First-principles data

An O atom (bonded to 2 In and 2 Ga; 3.11 Å from the defect) at an O vacancy (charge +2; the missing O was bonded to 1 In, 1 Ga and 2 Zn; nearest metals Zn at 1.6 Å, In at 2.3 Å, Zn at 2.3 Å, Ga at 2.7 Å and In at 3.4 Å) in amorphous phase of InGaZnO₄ (270 K/ps quench) was studied in DFT (r2SCAN) (remark: such values missed their lab check; a learned potential made the glass; the sign means little, as η is near 1), where its quadrupole coupling C_Q of ¹⁷O equals 1.83 MHz and its field-gradient asymmetry η equals 0.92.